DFT results

r2SCAN+DMFT at 600 K with a fixed double counting run on As1 Ru1 Sc1 (P-62m) finished: magnetic ions' share of the states at the poorer edge of the gap by DMFT, taken as 0 if there is no gap or a wide band sets it = 0.00 %
r²SCAN run on O1 Sc1 Zn1 (P3) finished: energy above competing phases = 75 meV/atom, cohesive energy = 5.01 eV/atom, states at Fermi level = 0.25 per eV per atom
r2SCAN+rVV10 run on ZrTaV2Se6 (P63) finished: largest atomic moment = 2.21 μB, magnetisation = 0.00 T, size of the spin polarisation at Fermi level = 0.00 %, lead of parallel spins over the best other order = -34 meV per magnetic atom
r²SCAN run on Fe3 Si2 Y1(0001) (P63/mmc) finished: work function = 2.77 eV
r2SCAN+rVV10 run on Ti2S3 (Cmc21) finished: net moment = 0.00 μB/atom
r²SCAN run on Gd1 La4 O7 (R-3m) finished: bulk modulus = 120 GPa
r²SCAN run on In2 Si2 Sn3 (P1) finished: volume = 28.8 Å³/atom
r²SCAN run on Ba1 Sb2 V2 (Pmm2) finished: largest atomic moment = 1.70 μB, magnetisation = 0.00 T, size of the spin polarisation at Fermi level = 0.00 %
r2SCAN+rVV10 run on Mg1 O5 Sb1 Sc1 (P-1) finished: density = 4.89 g/cm³, energy above competing phases = 19 meV/atom, cohesive energy = 5.61 eV/atom
r²SCAN run on Ba2 Sb5 V5 (I4/m) finished: volume = 29.3 Å³/atom
r2SCAN+rVV10 run on Fe3 Sb2 (C2/m) (remark: the magnetic order is undecided) finished: net moment = 1.58 μB/atom
r²SCAN run on V5Ru2Pt3 (P21/m) finished: density = 12.45 g/cm³, energy above competing phases = 45 meV/atom, cohesive energy = 5.79 eV/atom, states at Fermi level = 0.64 per eV per atom
r2SCAN+U run on Lu4Cu4Mn3FeSc4O20 (Cm) finished: volume = 12.5 Å³/atom
r²SCAN run on O3 Po1 Rb1 (Pm-3m) finished: shear modulus = 84 GPa, Young's modulus = 207 GPa
r2SCAN+U run on Cu3 O5 V1 (C2/m) (remark: the magnetic order is undecided) finished: largest atomic moment = 0.56 μB, magnetisation = 0.00 T, size of the spin polarisation at Fermi level = 0.00 %, lead of parallel spins over the best other order = -3.8 meV per magnetic atom
r2SCAN+rVV10 run on Cu1 Ge2 In1 P4 (P-421m) finished: net moment = 0.00 μB/atom
r²SCAN run on Co1 Ga6 O1 (R-3m) finished: net moment = 0.00 μB/atom
r2SCAN+U run on MnSi2B2O8 (Pnma) finished: energy of formation = -2.77 eV/atom
HSE06 run on La1 O3 W1 (Pnma) finished: largest atomic moment = 1.22 μB, magnetisation = 0.00 T, lead of parallel spins over the best other order = -269 meV per magnetic atom
r2SCAN+rVV10 run on Au2 O3 S1 Se3 (P21/c) finished: density = 6.66 g/cm³, energy above competing phases = 46 meV/atom, cohesive energy = 3.55 eV/atom
r2SCAN+U run on Nb2 O4 Ti1 (Amm2) finished: volume = 12.0 Å³/atom
r²SCAN run on Fe3Sc5O12 (P-6m2) finished: net moment = 0.00 μB/atom
r²SCAN run on Ba1 Cd1 Sb2 (P42/mmc) finished: net moment = 0.00 μB/atom
r²SCAN run on Ba2 Mn2 O5 (I41/amd) finished: net moment = 0.00 μB/atom
HSE06+D3 run on ScSn2SbS6 (P21/c) finished: volume = 22.3 Å³/atom
HSE06 run on In2 P2 Te1 Zn1 (Pmn21) finished: calculated least direct gap = 1.52 eV
r²SCAN run on Fe5Al8 (P4/mmm) finished: density = 4.32 g/cm³, cohesive energy = 4.15 eV/atom, states at Fermi level = 0.174 per eV per atom
r²SCAN run on Cu1 Si1 Ti1(210) (Pnma) finished: surface energy = 1.78 J/m2
HSE06+D3 run on In2 Se3 Tl2 (P21/c) finished: net moment = 0.00 μB/atom
r²SCAN run on Cr1 Ge1 La1 O5 (C2/c) finished: largest atomic moment = 2.31 μB, magnetisation = 0.00 T, lead of parallel spins over the best other order = -17.5 meV per magnetic atom
r²SCAN run on Ba3B2 (P63/mcm) finished: density = 3.37 g/cm³, cohesive energy = 3.79 eV/atom, states at Fermi level = 0.67 per eV per atom
GGA-PBEsol run on C4 Mn1 Sc3 (Immm) finished: energy of formation = -0.51 eV/atom